Simulation summary

Calculations on Nb2Re2S7Te (Pm) (+1.5% uniaxial strain along [010], other dimensions held) with HISS yield an effective mass of electrons of 0.88 m_0. Calculations on LuSbO$_{4}$ (I4$_{1}$/amd) with MS-PBEl yield an effective mass of electrons of 0.34 m_0.